hybrid DFT (HSE06) gives orthorhombic Ru2RhNiAl4 intermetallic (space group Pmm2, orthorhombic) (remark: without LO-TO splitting) a maximum zone-center phonon frequency (no LO-TO splitting) of 412 cm^-1.
DFT (LDA) gives orthorhombic calcium magnesium telluride Ca4MgTe5 (space group Immm, orthorhombic) ((001)-plane biaxial strain: -1%) a strain energy Es of 1.752 meV atom⁻¹ and an average in-plane stress (tensile positive) of -0.962 GPa.